Simulation summary

r2SCAN + Boltzmann transport with a constant mean free path gives CoSb2 in Pnnm (r2SCAN structure, axes c < a < b) (remark: this method missed its lab check; a component's sign depends on the scattering that is assumed; so anisotropic that a polycrystal's value can lie far from the mean) a normal Hall coefficient at 295 K (low field along a, negative for n-type conduction) of 0.979 ×10⁻¹⁰ m³/C, an ordinary low-field Hall coefficient RH for B ∥ b at 295 K (negative for electrons) of 1.04 ×10⁻¹⁰ m³/C, a low-field ordinary Hall coeff. (295 K, B ∥ c, n-type negative) of 21.1 ×10⁻¹⁰ m³/C and a direction-averaged initial slope dρ_H/dB of the ordinary Hall resistivity at 295 K (negative if electron-like) of 7.69 ×10⁻¹⁰ m³/C. HSE06 + Boltzmann transport with a constant relaxation time predicts that tetragonal Ta5As4 in No. 87 (r²SCAN geometry) (remark: the same calculation in r2SCAN missed its lab check on Hall coefficients for a constant mean free path; so anisotropic that a polycrystal's value can lie far from the mean) has a normal Hall coefficient at 295 K (low field along a, negative for n-type conduction) of 0.207 ×10⁻¹⁰ m³/C, a low-field ordinary Hall coeff. (295 K, B ∥ c, n-type negative) of -40.2 ×10⁻¹⁰ m³/C and a direction-averaged initial slope dρ_H/dB of the ordinary Hall resistivity at 295 K (negative if electron-like) of -13.3 ×10⁻¹⁰ m³/C. r2SCAN + spin-orbit coupling + Boltzmann transport with a constant relaxation time predicts that YRu2Si2 in I4/mmm (r2SCAN structure) (remark: the same calculation in r2SCAN missed its lab check on Hall coefficients for a constant mean free path) has a normal Hall coefficient at 295 K (low field along a, negative for n-type conduction) of 2.50 ×10⁻¹⁰ m³/C, a low-field ordinary Hall coeff. (295 K, B ∥ c, n-type negative) of 1.29 ×10⁻¹⁰ m³/C and a direction-averaged initial slope dρ_H/dB of the ordinary Hall resistivity at 295 K (negative if electron-like) of 2.09 ×10⁻¹⁰ m³/C. r2SCAN + Boltzmann transport with a constant relaxation time gives tetragonal Zr3Te in No. 82 (r²SCAN geometry) (remark: this method missed its lab check on Hall coefficients for a constant mean free path) a normal Hall coefficient at 295 K (low field along a, negative for n-type conduction) of -2.59 ×10⁻¹⁰ m³/C, a low-field ordinary Hall coeff. (295 K, B ∥ c, n-type negative) of 10.1 ×10⁻¹⁰ m³/C and a direction-averaged initial slope dρ_H/dB of the ordinary Hall resistivity at 295 K (negative if electron-like) of 1.64 ×10⁻¹⁰ m³/C. r2SCAN + spin-orbit coupling + Boltzmann transport with a constant mean free path gives OsAl in Pm-3m (r2SCAN structure) (remark: the same calculation in r2SCAN missed its lab check) a weak-field ordinary Hall coefficient at 295 K of 1.37 ×10⁻¹⁰ m³/C. LAK + Boltzmann transport with a constant relaxation time gives Cr3Si-type Nb3Rh (r²SCAN geometry) (remark: the same calculation in r2SCAN missed its lab check on Hall coefficients for a constant mean free path) a weak-field ordinary Hall coefficient at 295 K of 0.177 ×10⁻¹⁰ m³/C. HSE06 + Boltzmann transport with a constant mean free path gives orthorhombic Ca2Pt2Cd in No. 71 (relaxed using the r2SCAN functional, a the shortest axis and c the longest) (remark: the same calculation in r2SCAN missed its lab check) a normal Hall coefficient at 295 K (low field along a, negative for n-type conduction) of -0.991 ×10⁻¹⁰ m³/C, an ordinary low-field Hall coefficient RH for B ∥ b at 295 K (negative for electrons) of -2.21 ×10⁻¹⁰ m³/C, a low-field ordinary Hall coeff. (295 K, B ∥ c, n-type negative) of -1.35 ×10⁻¹⁰ m³/C and a direction-averaged initial slope dρ_H/dB of the ordinary Hall resistivity at 295 K (negative if electron-like) of -1.52 ×10⁻¹⁰ m³/C. r2SCAN + Boltzmann transport with a constant relaxation time gives hexagonal Li2CuAs in No. 194 (r²SCAN geometry) (remark: this method missed its lab check on Hall coefficients for a constant mean free path; so anisotropic that a polycrystal's value can lie far from the mean) a normal Hall coefficient at 295 K (low field along a, negative for n-type conduction) of -47.5 ×10⁻¹⁰ m³/C, a low-field ordinary Hall coeff. (295 K, B ∥ c, n-type negative) of 23.4 ×10⁻¹⁰ m³/C and a direction-averaged initial slope dρ_H/dB of the ordinary Hall resistivity at 295 K (negative if electron-like) of -23.9 ×10⁻¹⁰ m³/C. r2SCAN + Boltzmann transport with a constant mean free path gives hexagonal PdBi in No. 194 (r²SCAN geometry) (remark: this method missed its lab check) a normal Hall coefficient at 295 K (low field along a, negative for n-type conduction) of -1.12 ×10⁻¹⁰ m³/C, a low-field ordinary Hall coeff. (295 K, B ∥ c, n-type negative) of -1.84 ×10⁻¹⁰ m³/C and a direction-averaged initial slope dρ_H/dB of the ordinary Hall resistivity at 295 K (negative if electron-like) of -1.36 ×10⁻¹⁰ m³/C. PBEsol + Boltzmann transport with a constant relaxation time gives tetragonal Y5Al3C4 in No. 127 (r²SCAN geometry) (remark: the same calculation in r2SCAN missed its lab check on Hall coefficients for a constant mean free path) a normal Hall coefficient at 295 K (low field along a, negative for n-type conduction) of -2.68 ×10⁻¹⁰ m³/C, a low-field ordinary Hall coeff. (295 K, B ∥ c, n-type negative) of -10.7 ×10⁻¹⁰ m³/C and a direction-averaged initial slope dρ_H/dB of the ordinary Hall resistivity at 295 K (negative if electron-like) of -5.37 ×10⁻¹⁰ m³/C. LAK + Boltzmann transport with a constant relaxation time gives TiNiSi-type LaPdSn (r2SCAN-optimized geometry with lattice parameters b < a < c) (remark: the same calculation in r2SCAN missed its lab check on Hall coefficients for a constant mean free path) a normal Hall coefficient at 295 K (low field along a, negative for n-type conduction) of 4.94 ×10⁻¹⁰ m³/C, an ordinary low-field Hall coefficient RH for B ∥ b at 295 K (negative for electrons) of -1.28 ×10⁻¹⁰ m³/C, a low-field ordinary Hall coeff. (295 K, B ∥ c, n-type negative) of 6.70 ×10⁻¹⁰ m³/C and a direction-averaged initial slope dρ_H/dB of the ordinary Hall resistivity at 295 K (negative if electron-like) of 3.45 ×10⁻¹⁰ m³/C. PBEsol + Boltzmann transport with a constant relaxation time gives Pd3Pb2Te2 in Pmmn (r2SCAN structure, axes a < c < b) (remark: the same calculation in r2SCAN missed its lab check on Hall coefficients for a constant mean free path) a normal Hall coefficient at 295 K (low field along a, negative for n-type conduction) of 1.68 ×10⁻¹⁰ m³/C, an ordinary low-field Hall coefficient RH for B ∥ b at 295 K (negative for electrons) of -3.43 ×10⁻¹⁰ m³/C, a low-field ordinary Hall coeff. (295 K, B ∥ c, n-type negative) of -7.79 ×10⁻¹⁰ m³/C and a direction-averaged initial slope dρ_H/dB of the ordinary Hall resistivity at 295 K (negative if electron-like) of -3.18 ×10⁻¹⁰ m³/C. PBEsol + Boltzmann transport with a constant relaxation time predicts that orthorhombic ScPtP in No. 62 (r2SCAN-optimized geometry with lattice parameters b < a < c) (remark: the same calculation in r2SCAN missed its lab check on Hall coefficients for a constant mean free path) has a normal Hall coefficient at 295 K (low field along a, negative for n-type conduction) of 28.0 ×10⁻¹⁰ m³/C, an ordinary low-field Hall coefficient RH for B ∥ b at 295 K (negative for electrons) of 17.3 ×10⁻¹⁰ m³/C, a low-field ordinary Hall coeff. (295 K, B ∥ c, n-type negative) of -52.9 ×10⁻¹⁰ m³/C and a direction-averaged initial slope dρ_H/dB of the ordinary Hall resistivity at 295 K (negative if electron-like) of -2.52 ×10⁻¹⁰ m³/C. PBEsol + Boltzmann transport with a constant mean free path predicts that cubic SrTl in No. 221 (r²SCAN geometry) (remark: the same calculation in r2SCAN missed its lab check) has a weak-field ordinary Hall coefficient at 295 K of -0.486 ×10⁻¹⁰ m³/C. HSE06 + Boltzmann transport with a constant mean free path gives tetragonal LaPd2Ga2 in No. 129 (r²SCAN geometry) (remark: the same calculation in r2SCAN missed its lab check; a lower, magnetic state may exist; the mean Hall coefficient's sign depends on the scattering that is assumed; so anisotropic that a polycrystal's value can lie far from the mean) a normal Hall coefficient at 295 K (low field along a, negative for n-type conduction) of -0.501 ×10⁻¹⁰ m³/C, a low-field ordinary Hall coeff. (295 K, B ∥ c, n-type negative) of 0.668 ×10⁻¹⁰ m³/C and a direction-averaged initial slope dρ_H/dB of the ordinary Hall resistivity at 295 K (negative if electron-like) of -0.112 ×10⁻¹⁰ m³/C. r2SCAN + spin-orbit coupling + Boltzmann transport with a constant relaxation time predicts that Y3In5 in Cmcm (r2SCAN structure, axes b < a < c) (remark: the same calculation in r2SCAN missed its lab check on Hall coefficients for a constant mean free path; the mean Hall coefficient's sign depends on the scattering that is assumed) has a normal Hall coefficient at 295 K (low field along a, negative for n-type conduction) of -1.17 ×10⁻¹⁰ m³/C, an ordinary low-field Hall coefficient RH for B ∥ b at 295 K (negative for electrons) of -5.79 ×10⁻¹⁰ m³/C, a low-field ordinary Hall coeff. (295 K, B ∥ c, n-type negative) of -5.47 ×10⁻¹⁰ m³/C and a direction-averaged initial slope dρ_H/dB of the ordinary Hall resistivity at 295 K (negative if electron-like) of -4.15 ×10⁻¹⁰ m³/C. LAK + Boltzmann transport with a constant relaxation time gives tetragonal LaIr4B4 in No. 86 (r²SCAN geometry) (remark: the same calculation in r2SCAN missed its lab check on Hall coefficients for a constant mean free path; so anisotropic that a polycrystal's value can lie far from the mean) a normal Hall coefficient at 295 K (low field along a, negative for n-type conduction) of 4.44 ×10⁻¹⁰ m³/C, a low-field ordinary Hall coeff. (295 K, B ∥ c, n-type negative) of -27.1 ×10⁻¹⁰ m³/C and a direction-averaged initial slope dρ_H/dB of the ordinary Hall resistivity at 295 K (negative if electron-like) of -6.08 ×10⁻¹⁰ m³/C. r2SCAN + spin-orbit coupling + Boltzmann transport with a constant relaxation time predicts that 1T-PdTe2 (r²SCAN geometry) (remark: the same calculation in r2SCAN missed its lab check on Hall coefficients for a constant mean free path; without dispersion, so weakly bound layers or chains may lie too far apart) has a normal Hall coefficient at 295 K (low field along a, negative for n-type conduction) of -3.39 ×10⁻¹⁰ m³/C, a low-field ordinary Hall coeff. (295 K, B ∥ c, n-type negative) of -3.16 ×10⁻¹⁰ m³/C and a direction-averaged initial slope dρ_H/dB of the ordinary Hall resistivity at 295 K (negative if electron-like) of -3.31 ×10⁻¹⁰ m³/C. LAK + Boltzmann transport with a constant relaxation time predicts that La5Ru3Al2 in I213 (r2SCAN structure) (remark: the same calculation in r2SCAN missed its lab check on Hall coefficients for a constant mean free path) has a weak-field ordinary Hall coefficient at 295 K of -3.04 ×10⁻¹⁰ m³/C. PBEsol + Boltzmann transport with a constant mean free path gives orthorhombic Ca2InN in No. 63 (DFT-r2SCAN optimised structure, a0 < c0 < b0) (remark: the same calculation in r2SCAN missed its lab check; so anisotropic that a polycrystal's value can lie far from the mean; numerically unsure, as it hardly conducts in one direction) a normal Hall coefficient at 295 K (low field along a, negative for n-type conduction) of 7.00 ×10⁻¹⁰ m³/C, an ordinary low-field Hall coefficient RH for B ∥ b at 295 K (negative for electrons) of 6.19 ×10⁻¹⁰ m³/C, a low-field ordinary Hall coeff. (295 K, B ∥ c, n-type negative) of 12.5 ×10⁻¹⁰ m³/C and a direction-averaged initial slope dρ_H/dB of the ordinary Hall resistivity at 295 K (negative if electron-like) of 8.57 ×10⁻¹⁰ m³/C. HSE06 + Boltzmann transport with a constant relaxation time predicts that orthorhombic ScOs3B4 in No. 63 (DFT-r2SCAN optimised structure, a0 < c0 < b0) (remark: the same calculation in r2SCAN missed its lab check on Hall coefficients for a constant mean free path; the mean Hall coefficient's sign depends on the scattering that is assumed; so anisotropic that a polycrystal's value can lie far from the mean; numerically unsure, as it hardly conducts in one direction) has a normal Hall coefficient at 295 K (low field along a, negative for n-type conduction) of 0.163 ×10⁻¹⁰ m³/C, an ordinary low-field Hall coefficient RH for B ∥ b at 295 K (negative for electrons) of -2.84 ×10⁻¹⁰ m³/C, a low-field ordinary Hall coeff. (295 K, B ∥ c, n-type negative) of -14.5 ×10⁻¹⁰ m³/C and a direction-averaged initial slope dρ_H/dB of the ordinary Hall resistivity at 295 K (negative if electron-like) of -5.73 ×10⁻¹⁰ m³/C. HSE06 + Boltzmann transport with a constant relaxation time gives D022 Al3Nb (r²SCAN geometry) (remark: the same calculation in r2SCAN missed its lab check on Hall coefficients for a constant mean free path; the mean Hall coefficient's sign depends on the scattering that is assumed) a normal Hall coefficient at 295 K (low field along a, negative for n-type conduction) of -86.3 ×10⁻¹⁰ m³/C, a low-field ordinary Hall coeff. (295 K, B ∥ c, n-type negative) of 51.9 ×10⁻¹⁰ m³/C and a direction-averaged initial slope dρ_H/dB of the ordinary Hall resistivity at 295 K (negative if electron-like) of -40.2 ×10⁻¹⁰ m³/C. r2SCAN + Boltzmann transport with a constant mean free path predicts that hexagonal Hf2S in No. 194 (r²SCAN geometry) (remark: this method missed its lab check) has a normal Hall coefficient at 295 K (low field along a, negative for n-type conduction) of -15.7 ×10⁻¹⁰ m³/C, a low-field ordinary Hall coeff. (295 K, B ∥ c, n-type negative) of 0.668 ×10⁻¹⁰ m³/C and a direction-averaged initial slope dρ_H/dB of the ordinary Hall resistivity at 295 K (negative if electron-like) of -10.2 ×10⁻¹⁰ m³/C. PBEsol + Boltzmann transport with electron-phonon scattering predicts that fluorite-type PtAl2 in Fm-3m (remark: the same calculation in r2SCAN missed its lab check on Hall coefficients for a constant mean free path) has a weak-field ordinary Hall coefficient at 295 K of 1.32 ×10⁻¹⁰ m³/C and a phonon-limited Hall mobility μH at 295 K of 20 cm²/Vs.